We ran r2SCAN on the 96 O atoms in a-InGaZnO4 (cooling rate 3 K/ps) (sample 3, generated by quenching, no defect introduced) (remark: such values missed their lab check; a learned potential made the glass) and found that its mean absolute ¹⁷O quadrupolar coupling constant C_Q over all sites is 3.66 MHz, its mean absolute ¹⁷O quadrupolar coupling constant C_Q over the 44 sites coordinated by 3 metal atoms is 4.64 MHz and its mean absolute ¹⁷O quadrupolar coupling constant C_Q over the 52 sites coordinated by 4 metal atoms is 2.83 MHz.